Simulation summary

When a surface Cu atom (bonded to O, and to Cl of the adsorbate; 0.7 Å below the adsorbate-free surface's top heavy atom; Cu-O 1.85 Å, Cu-adsorbate Cl 2.10 Å) beside reacted SiCl4 (split into Cl3Si (on Cu and O) and Cl (on Cu)) on bare (111) face of Cu2O (coverage 0.81 × 10¹⁴ cm⁻²) is calculated with r²SCAN ΔSCF on r²SCAN+rVV10 geometries (remark: its lab check passed, but had no case like this; another termination may be more stable; the surface is metastable, as it has a lower form; includes a rearrangement of the slab; other products may be lower; less sure for a transition metal in a compound), the Cu 2p3/2 chemical shift referenced to the substrate's own Cu 2p3/2 line is 0.31 eV, the Cu 2p3/2 BE shift from the substrate line (initial-state part only) is 0.15 eV and the final-state component of the Cu 2p3/2 CLS (referenced to the substrate line) is 0.16 eV.